Crystal	Symmetry	System	Theory	Remark	Theoretical smallest direct gap [eV]	lab value
CuBiOTe	P4/nmm, #129	+1.5% uniaxial strain along [100], other dimensions held	HSE06	doubtful	0.697	-
Cs2LiSbCl6	Fm-3m	on the lattice of Cs2LiYCl6	r2SCAN	-	3.649	-
ordered MgS₀.₂₅Te₀.₇₅	R3m, #160	-	LDA	-	1.729	-
perovskite KZnF₃	-	+3% biaxial strain in the (001) plane	GW (G0W0@r2SCAN)	-	9.232	-
KTaO₂	P6₃/mmc, #194	-	HSE06	-	1.989	-
Cs₂AuAs	Cmcm, #63	-	DD-RSH-CAM	-	1.953	-
CsGeF₃	R3c, #161	-	HSE06	-	5.594	-
AgInS₂	R-3m, #166	-	r2SCAN	-	0.415	AgInS2 (chalcopyrite, I-42d): band gap = 1.87 eV (300 K)